At the r²SCAN level, BeSO4 [P3121] shows a calculated density of 2.75 g/cm^3, an E_hull (compound itself excluded from the hull) of 11 meV/atom and an atomisation energy per atom of 4.99 eV per atom. Experiment gives BeSO4 (tetragonal, I-4) a density of 2.443 g/cm³ (298 K).
At the r2SCAN+rVV10 level, P8Cl [C2/m] shows an E_hull (compound itself excluded from the hull) of 18 meV/atom.
According to r²SCAN, Pb3Th2Si3O13 [P63] has a calculated band gap of 3.71 eV.
At the r2SCAN+rVV10 level, ReW2Te3 [Pm] shows an average volume per atom of 27.2 Å³ per atom.